Calculations on the ligand transfer F* + TiCl4 → Cl* + TiFCl3, which hands Cl to a top Hf atom (originally bonded to 6 F) on HfF4 (amorphous) (A = 1.39 nm² per surface cell) with r²SCAN+rVV10 (remark: one site of one small amorphous model) yield a length of the newly formed Cl-Hf bond in the product of 2.32 angstrom.